When Bi2MgTe4 (space group #166) is calculated with vdW-DF-cx, the theoretical density is 7.10 g/cm^3 and the energy relative to the most stable decomposition products is 2 meV per atom.

We ran r2SCAN+D4 on 2H-WSe2 (space group #194) and found that its theoretical density is 9.08 g/cm^3 and its energy relative to the most stable decomposition products is -617 meV per atom. Experimentally, it has a density of 9.32 g/cm³.

When half-Heusler ZrIrSb is calculated with r2SCAN, the theoretical density is 10.61 g/cm^3, the energy relative to the most stable decomposition products is -350 meV per atom and the E_coh is 6.23 eV atom⁻¹.

We ran r2SCAN on ScTi2Sn (space group #63) and found that its theoretical density is 5.25 g/cm^3, its energy relative to the most stable decomposition products is -4 meV per atom, its E_coh is 4.61 eV atom⁻¹ and its electronic density of states at the Fermi level N(E_F) is 0.63 per eV per atom.

We ran r2SCAN on Fe2Co13 (space group #2) and found that its theoretical density is 8.87 g/cm^3, its energy relative to the most stable decomposition products is 54 meV per atom, its E_coh is 4.72 eV atom⁻¹ and its electronic density of states at the Fermi level N(E_F) is 0.66 per eV per atom.

When Pt3Se4 (space group #166) is calculated with vdW-DF-cx, the theoretical density is 10.90 g/cm^3, the energy relative to the most stable decomposition products is 11 meV per atom and the electronic density of states at the Fermi level N(E_F) is 0.33 per eV per atom.

When W3B2 (space group #127) is calculated with r2SCAN, the theoretical density is 16.60 g/cm^3, the energy relative to the most stable decomposition products is 33 meV per atom, the E_coh is 7.53 eV atom⁻¹ and the electronic density of states at the Fermi level N(E_F) is 0.40 per eV per atom.

When Ti2PdCu2 (space group #129) is calculated with r2SCAN, the theoretical density is 7.71 g/cm^3, the energy relative to the most stable decomposition products is 14 meV per atom, the E_coh is 4.57 eV atom⁻¹ and the electronic density of states at the Fermi level N(E_F) is 0.41 per eV per atom.

We ran r2SCAN on BaInAlTe4 (space group P4/nbm) and found that its theoretical density is 4.90 g/cm^3, its energy relative to the most stable decomposition products is 0 meV per atom and its E_coh is 3.48 eV atom⁻¹.

When Mg2Ir5ZnB2 (space group #127) is calculated with r2SCAN, the theoretical density is 14.16 g/cm^3, the energy relative to the most stable decomposition products is -56 meV per atom, the E_coh is 5.78 eV atom⁻¹ and the electronic density of states at the Fermi level N(E_F) is 0.30 per eV per atom.

We ran HSE06 on Ni16Ti7SnO32 (space group #215) and found that its theoretical density is 5.42 g/cm^3 and its energy relative to the most stable decomposition products is 7 meV per atom.

We ran vdW-DF-cx on ScSe2Br (space group #11) and found that its theoretical density is 4.81 g/cm^3.

We ran r2SCAN on Hf2NiP (space group P21/m) and found that its theoretical density is 11.53 g/cm^3, its energy relative to the most stable decomposition products is -54 meV per atom, its E_coh is 6.23 eV atom⁻¹ and its electronic density of states at the Fermi level N(E_F) is 0.51 per eV per atom.

We ran r2SCAN+rVV10 on CsSmCdSe3 (space group #63) and found that its theoretical density is 5.48 g/cm^3 and its energy relative to the most stable decomposition products is -11 meV per atom. In experiments on it, the density is 5.529 g/cm³ (orthorhombic, 153 K, calculated from X-ray cell).

We ran r2SCAN on KGe3As3 (space group Pbam) and found that its theoretical density is 4.19 g/cm^3, its energy relative to the most stable decomposition products is -23 meV per atom and its E_coh is 3.28 eV atom⁻¹.

When Mg4AuIn2 (space group #139) is calculated with r2SCAN+rVV10, the theoretical density is 5.90 g/cm^3, the energy relative to the most stable decomposition products is 48 meV per atom, the E_coh is 2.58 eV atom⁻¹ and the electronic density of states at the Fermi level N(E_F) is 0.36 per eV per atom.